With r2SCAN+rVV10 with HSE06 band edges, we obtain for BaAgSb(0001) deposited on BaMg2Bi2(0001) (remark: this method missed its lab check) a valence band offset Ev(BaAgSb) − Ev(BaMg2Bi2) of 0.03 eV.

With HSE06, we obtain for Ni on the Bi site (Ni(Bi)) in dibismuth triselenide [C2/m] (Wyckoff position 4i (0.02, 0, 0.29)) an ε(1−/0) − Ev of 0.10 eV and an Ec − ε(1−/0) of 0.74 eV.

With r2SCAN, we obtain for CaScZrPt2 [I-4m2] an electric field gradient (EFG) Vzz at platinum nuclei of -22.4 ×10²¹ V/m² and a Pt quadrupolar asymmetry parameter ηQ of 0.07.

Calculations on TiVMn2 [P4/mmm] with r2SCAN yield a Curie temperature TC of 1950 K, a mean-field transition temperature TMF of 2760 K, an asymptotic Curie temperature of -3230 K, a total magnon bandwidth W_mag of 1230 meV, a spin-wave exchange stiffness D of 5170 meV Å² and an exchange constant A of 38 pJ/m.

Calculations on a-Ti0.7Ga0.3O1.85 in contact with Si with r2SCAN with hybrid band edges (remark: a learned potential made the glass; this method failed its lab check) yield a conduction band offset Ec(Ti0.7Ga0.3O1.85) − Ec(Si) of 0.294 eV.

With r2SCAN + spin-orbit coupling, we obtain for vanadium trifluoride [P2_1/c] a magnetic anisotropy constant K of 0.094 MJ/m³ and a magnetocrystalline anisotropy (MCA) of 0.029 meV per magnetic atom.

With r2SCAN+rVV10, we obtain for Cu(O2)F2 [C2/m] a conduction-band effective mass of 19.00 m_e.

With r2SCAN + spin-orbit coupling, we obtain for Sr2RhO3 [Immm] a mL(Rh) with spins along the a direction of 0.022 μ_B.